Simulation summary

Formula & Symmetry & Case & Theory & Lowest zone-center optical phonon frequency (negative if imaginary) [cm-1] \\
\hline
Al$_3$As$_3$Bi$_2$In$_2$ & R3m & in the unit cell of In$_2$Al$_3$As$_3$Sb$_2$ & PBEsol & 12.55 \\